First-principles data

crystal, case, method, remark, mean length of the stretching bonds [Å]
otherwise H-passivated Si(001)-(2×1) surface, "band of the symmetric Si-H stretch of SiH3 bonded to Si (one mode per cell) at the reacting site after the step Si2H6(g) → SiH3* + SiH3* (at the two atoms of one dimer (bare Si and bare Ge)), 2.4 nm² surface cell", rev-vdW-DF2, the product may have lower forms, 1.498
"SiO₂ (amorphous, dried, strained and exposed Si sites, 1.4 free OH/nm²)", "band of the symmetric Hf-Cl stretch of Cl bonded to Hf (one mode per cell) at the reacting site after the step O-H* + HfCl4 → O-HfCl3* + HCl, 1.5 nm² surface cell", PBEsol, "one small patch, and a learned potential made the glass; the product may have lower forms", 2.311
surface-hydroxylated α-Al₂O₃(0001) with bridge-bonded OH at an areal density of 15.3 nm⁻², "band of the symmetric C-H stretch of CH3 bonded to N (2 modes per cell) at the reacting site after the step O-H* + SiMe2(NMe2)2 → O-SiMe2(NMe2)* + HNMe2, 1.4 nm² surface cell", rev-vdW-DF2, the product may have lower forms, 1.110
β-Si₃N₄(0001) surface terminated with 6.0 NH₂ and 6.0 NH per nm², "band of the antisymmetric Si-N stretch of N bonded to Hf and two Si (one mode per cell) at the reacting site after the step N-H* + Hf(OMe)4 → N-Hf(OMe)3* + MeOH, 1.5 nm² surface cell", rev-vdW-DF2, the product may have lower forms, 1.695